{"compound": "Sc2ZrRu3Ge3", "space_group": "Amm2", "method": "r²SCAN", "ωp [eV]": 3.48, "rms electron group velocity at EF [×10⁵ m/s]": 4.49, "ρλ [×10⁻¹⁶ Ω m²]": 19.2, "minimum plasma frequency [eV]": 1.17, "Drude plasma energy (maximum over directions) [eV]": 5.71, "ρ × λ (best axis) [×10⁻¹⁶ Ω m²]": 7.38}
{"compound": "Fe2Pt3Ag", "space_group": "P4/mmm", "method": "r²SCAN", "remark": "metallic, and in good metals electrons carry most of the heat", "ratio of bulk modulus to shear modulus": 3.12, "longitudinal wave speed cL [km s⁻¹]": 4.24, "transverse wave speed cT [km s⁻¹]": 2.01, "vm [km s⁻¹]": 2.26, "Debye temperature θD [K]": 275, "minimum lattice thermal conductivity [W m⁻¹ K⁻¹]": 0.77}
{"compound": "Lu6Ni2Ga", "space_group": "#71", "method": "r²SCAN", "shortest Ni–Ni distance [Å]": 2.33, "nearest-neighbour Lu–Ni distance [Å]": 2.66, "nearest-neighbour Lu–Ga distance [Å]": 2.92}
{"compound": "La2ScPt3Si4", "space_group": "#115", "method": "r²SCAN", "modulus of rigidity [GPa]": 56.7, "tensile modulus [GPa]": 148, "Poisson's ratio (μ)": 0.31, "ρ_calc [g/cc]": 8.81, "incompressibility K [GPa]": 130, "elastic anisotropy (universal index)": 0.09}
{"compound": "MgIr2Sn", "space_group": "#123", "method": "r²SCAN", "V/N [A^3/atom]": 15.8}
{"compound": "PbGa2NpBr8", "space_group": "#10", "method": "r²SCAN+rVV10 shifted to the HSE06 gap", "static index of refraction (electronic only)": 2.23, "high-frequency dielectric constant ε∞": 4.96, "589 nm refractive index": 1.88, "long-wavelength birefringence": 0.239, "birefringence Δn at 589 nm": 0.466, "direct-transition absorption onset at α = 1 × 10⁴ cm⁻¹ [eV]": 1.45}
{"compound": "C4H8N2OS", "space_group": "#14", "method": "r²SCAN+rVV10", "computed direct band gap [eV]": 3.23}
{"compound": "LaCo2Zn5", "space_group": "#71", "method": "r²SCAN", "max. atomic-sphere spin moment ms [μB]": 1.43}
{"compound": "La2Mo2C3", "space_group": "#12", "method": "r²SCAN", "modulus of the molybdenum nuclear quadrupole coupling e²Qq/h [MHz]": 10.2, "highest Mo NQR frequency [MHz]": 3.00}
{"compound": "CeMnBr6", "space_group": "#162", "method": "r²SCAN+U+rVV10", "mh* (ab plane) [m_0]": 3.4, "effective hole mass along the crystallographic c axis [m_0]": 3.6}
{"compound": "V4Ru5In", "space_group": "#123", "method": "r²SCAN", "nearest-neighbour V–Ru distance [Å]": 2.50, "nearest-neighbour Ru–In distance [Å]": 2.88}
{"compound": "LaGdO2I2", "space_group": "#99", "method": "r²SCAN+rVV10", "4f-projected electron count per Gd site in the occupied bands": 7.1, "barycentre of the filled part of the Gd 4f band referenced to the valence band edge Ev [eV]": -3.47, "2p-projected electron count per O site in the occupied bands": 4.8, "barycentre of the filled part of the O 2p band referenced to the valence band edge Ev [eV]": -2.47, "5p-projected electron count per I site in the occupied bands": 5.3, "barycentre of the filled part of the I 5p band referenced to the valence band edge Ev [eV]": -1.27}
{"compound": "TlSrMnCl5", "space_group": "C2/c", "method": "r²SCAN+U+rVV10 shifted to the HSE06 gap", "static index of refraction (electronic only)": 1.73, "high-frequency dielectric constant ε∞": 2.99, "589 nm refractive index": 1.76, "long-wavelength birefringence": 0.043, "birefringence Δn at 589 nm": 0.048, "Abbe number": 34}
{"compound": "Ba2RuO3", "space_group": "#71", "method": "r²SCAN", "energy above the hull (EAH) [meV atom⁻¹]": 87, "cohesive energy [eV per atom]": 5.32, "ρ_calc [g/cc]": 6.67}
{"compound": "FeRh2Zn", "space_group": "Fm-3m", "method": "r²SCAN", "total magnetic moment per atom [μB per atom]": 1.10}
{"compound": "Au4InBiSb2", "space_group": "#139", "method": "r²SCAN", "N_5p(EF) of Sb in states/(eV·Sb atom)": 0.67}